DFT results

## amorphous In-Ga-Zn oxide (In:Ga:Zn = 4:1:1), O atom (bonded to 3 In and 1 Ga; to 2 In and 1 Ga without the defect; 3.00 Å from the defect) at an O vacancy holding two H (charge +2; as one H on metal and a hydroxyl; the missing O was bonded to 4 In; nearest metals In at 2.1 Å, In at 2.2 Å, In at 2.3 Å, In at 2.7 Å and In at 3.6 Å)
r2SCAN results
remark: not checked against measurements; a learned potential made the glass; includes a lasting rearrangement of the glass; without the cell's charged background, about 0.2 eV higher per unit of positive charge; with the core hole its sign may differ
initial-state O 1s core-level binding energy shift relative to the O average in the defect-free film: 0.37 eV
initial-state O 1s core-level binding energy shift relative to the same atom in the defect-free structure: 0.21 eV

## sinoite (Si2ON2), interstitial B atom, with the pure elements as reservoirs
rev-vdW-DF2 with HSE06 band edges results
remark: a lower state may be missing; not checked against measurements
defect formation energy at mid-gap: 4.04 eV
favoured charge state with the Fermi energy at the middle of the band gap: -1 e

## Al(001)/wz-AlN(0001)/Al(001) heterostructure under short-circuit conditions, 8 cation planes thick, fcc Al strained to fit the film, abrupt single-domain model
r²SCAN+rVV10 results
remark: the same calculation in HSE06 missed its lab check; an electrode reconstructed
E_C − E_F at the interface that the polarisation points away from: 2.27 eV
φ_Bn at the interface where P points from the film into the electrode: 2.31 eV
φ_Bp at the interface where P points from the electrode into the film: 2.66 eV
E_F − E_V at the interface that the polarisation points towards: 2.62 eV

## Pd2Be (I4/mmm)
PBEsol results
remark: not checked against measurements
square of the intraband plasma energy along the a axis: 53.8 eV²
cc component of the squared intraband plasma frequency, (ħω_p,cc)²: 40.6 eV²

## polar orthorhombic (Pca21) HfO2, (101) film at +3% biaxial strain, single domain, axis 1 the long one and 3 along the polarization as counted from fluorite
r2SCAN results
remark: not checked against measurements; functionals disagree widely
piezoelectric coefficient e33: -3.09 C/m²

## ZnInGaO4 (R3m), interstitial F atom, in the growth that favours it most, with chemical potentials relative to the elements of -2.84 eV for F
r²SCAN with HSE06 band edges + a polaron self-interaction correction results
remark: a lower state may be missing; not checked against measurements
formation energy at the VBM for charge state 0: 3.29 eV

## (111) intrinsic SF in a zincblende Cd0.25Zn0.75Te mixed crystal with randomly distributed alloy atoms, without segregation
r2SCAN results
remark: this method missed its lab check
excess energy of the fault per unit area: 17.7 mJ/m²

## BCl(a) + H(a) → HCl(a) + B(a) on Ir(111)
RPBE//rev-vdW-DF2 results
remark: only an estimate, as no saddle converged; the top lies below the separated reactants or products
E_a relative to separately adsorbed reactants: 1.91 eV

## bare Mo(110), (diisopropylamino)silane adsorbed on a full inhibitor layer of aniline (bound by aniline → C6H6N* + ½ H2; 2.6 per nm²), 1.54 nm² cell
rev-vdW-DF2//r²SCAN+rVV10 results
remark: not checked against measurements
ΔE_ads for the molecularly adsorbed state (negative = stable): -0.53 eV

## dangling bond of Si3≡Si• type near the Si(001)/Al2O3 interface, 0.5 Å into the Si from interface 2, the lower (001) face of Si against Al2O3, total charge 0, reaction: Si• + H2O → Si-OH + H
r²SCAN+rVV10 results
remark: one path at one site in one model; the released atom ends up bonded, not free; not checked against measurements
ΔE_TS vs. DB⁰ + H2O(g): 0.43 eV

## gaseous ClCN⁺, doublet, cation of: cyanogen chloride
ωB97X-D3(BJ) results
charge on the Cl atom from Hirshfeld population analysis (HPA): 0.56 e
charge on the C atom from Hirshfeld population analysis (HPA): 0.30 e
charge on the N atom from Hirshfeld population analysis (HPA): 0.14 e
Cl Hirshfeld spin population: 0.30
C Hirshfeld spin population: 0.14
N Hirshfeld spin population: 0.56

## amorphous Al2O3 on amorphous In3GaZn2O8, In atom (bonded to 3 O at 2.11 to 2.21 Å and 1 Ga at 2.71 Å; 1.6 Å from the defect's centre; 1.0 Å into the amorphous In3GaZn2O8 from the interface) at an O vacancy (charge 0; 0.1 Å into the amorphous In3GaZn2O8 from the interface) in a stack
r²SCAN ΔSCF on HSE06 geometries results
remark: atoms' shifts narrowly missed their lab check; one small model of the interface; not converged with the cell's size
change in the same atom's In 3d binding energy on introducing the defect: -0.09 eV

## reaction H2* → 2 H* on Ru(0001) precovered with 1.3 dmpd per nm², 1.59 nm² cell, dmpd: 2,4-dimethylpentadienyl
rev-vdW-DF2 results
remark: this method missed its lab check on clean surfaces' barriers
activation energy (E_a) relative to the adsorbed reactant state: 0.12 eV
reverse activation barrier from the separately adsorbed products: 0.71 eV
energy of the activated complex relative to the reactant in the gas phase: -0.42 eV

## bilayer of α-In2Se3-type Ga2Se3 (fourfold side down) with its upper layer shifted 7/12 of the cell's long diagonal from AbBcA AbBcA stacking, sites lettered from the bottom, anions in capitals, AbBcA BcCaB is at 1/3
r²SCAN+rVV10 results
remark: not checked against measurements
energy relative to AbBcA BcCaB stacking: 11.07 meV per unit cell
interlayer separation measured between the facing planes of atoms: 3.339 angstrom
electrostatic potential jump from the vacuum below to the vacuum above: -2494.6 mV

## non-crystalline In–Ga–Zn oxide with [In]:[Ga]:[Zn] = 4:2:3, O atom (neighbours Ga at 1.81 Å (which has 4 O), Ga at 1.87 Å (4 O), Ga at 1.91 Å (4 O); 2.42 Å from the defect) at an O vacancy (charge +2; the missing O was bonded to 2 In and 2 Ga; nearest metals Ga at 2.3 Å, In at 2.3 Å, Ga at 2.6 Å, In at 2.6 Å and In at 3.4 Å), 1 eV broadening, energy scale calibrated to ZnO's measured peak
r²SCAN with half a core hole results
remark: not checked against measurements; a learned potential made the glass
O K-edge absorption intensity at the top of peak 1 of 3 (as a cross section): 1.27 Mb
O K-edge XANES peak height (absolute cross section, 2nd of 3 peaks): 1.39 Mb
O K-edge NEXAFS cross section at the 3rd of 3 maxima: 0.41 Mb

## Si(111) surface with H termination, reaction H* + H* → H2(g) (recombinative desorption) at two neighbouring top atoms (Si-H and Ge-H), 1.15 nm² cell
RPBE//r²SCAN+rVV10 results
remark: r2SCAN+rVV10 missed its lab check on barriers
energy barrier: 1.95 eV
reverse barrier height with respect to the products in their adsorbed state: 0.13 eV
ΔE‡_overall, largest rise from any state to a subsequent one, desorption step included: 1.95 eV

## Hf(OtBu)4 adsorbed on W(110), with half a layer of O in threefold hollows (2×1), coverage 0.59 per nm², intact
r²SCAN+rVV10 results
remark: at best metastable, as a reacted form is lower in r2SCAN+rVV10
slab deformation energy: 0.66 eV
distortion energy of the adsorbate, E_dist,ads: 2.23 eV
adsorbate-surface interaction energy E_int at the adsorbed geometry: -4.29 eV
ΔE_c,nl on adsorption (nonlocal dispersion term): -1.65 eV

## TiN(100) from a bare start, with 2.8 N per nm² substituted, each by 3 F, reaction N(surface) + 3 HF(g) → 3 F(surface) + NH3(g), 0.71 nm² cell
RPBE//r²SCAN+rVV10 results
remark: not checked against measurements; a rebuilt layer, which a real surface needn't reach
mean ΔE_rxn from zero up to this coverage: -2.52 eV
average reaction energy from 1.4 per nm² to this coverage: -2.37 eV

## RuAl (Pm-3m), Ru substituting for Al at the (110) antiphase boundary, with a shift of 1/2[1-11], after sliding sideways from the ideal structure
r2SCAN results
remark: not checked against measurements
ΔE_seg (site adjacent to the fault plane, nearest position, negative = segregation favored): -0.270 eV

## intralayer W interstitial in freestanding monolayer 2H-WS2 under 4% biaxial tensile strain
rev-vdW-DF2 results
preferred charge state when the Fermi level lies at the middle of the band gap: 0.00 e

## Al (Fm-3m), defect pair of silicon and off-center fluorine, each replacing one aluminum atom,, 108-site supercell, 4.48 Å apart, on lattice sites 4.88 Å apart, sharing 1 host neighbour, F beside 3 Al
r2SCAN results
remark: this method missed its lab check on indium's pairs in Cu and Ag; may include binding to the vacancy beside F
binding energy E_b (positive values indicate an attractive interaction): 0.017 eV

## aqueous Ge–H oxidation of germanium, modeled as a Ge(GeH3)F2-H cluster, with H2O2 as the oxidant, 3 further explicit waters, etchant at 1 mol/L, multistep oxidation
LC-ωPBE-D3(BJ)/SMD//B3LYP-D4 results
remark: this method missed its lab check; in ωB97M-V/SMD it lies below a neighboring minimum, so is no barrier from that side
Gibbs free energy of the first transition state (Ge-O bond formation and 2 H transfers) relative to the separated reactants at 25 °C: 48.5 kJ/mol

## cubic diamond (C), substitutional Au impurity, charge -1, 2 unpaired electrons
r2SCAN results
remark: rough, as its spin state depends on the k-points
Au displacement from the ideal lattice site: 0.08 angstrom

## beta-Ga2O3, F interstitial migration, path: the lowest for long-range travel along one line, charge -1
HSE06 results
remark: not checked against measurements
migration barrier: 0.53 eV
activation volume for migration (positive when the barrier increases with pressure): -2.1 Å^3
biaxial strain sensitivity of the activation energy for migration, (001) plane, tension positive: 30 meV/%
change in migration barrier per unit tensile strain, uniaxial stress along [100]: 66 meV/%